At the r2SCAN level, Ba2ScIrO6 (barium scandium iridium oxide) [Fm-3m, cubic] (evaluated at temperature T = 600 K) shows a frequency at which the normalised accumulated lattice thermal conductivity for 100 nm crystallites reaches 50% of 82 1/cm and a frequency at which the normalised accumulated lattice thermal conductivity for 100 nm crystallites reaches 90% of 278 1/cm.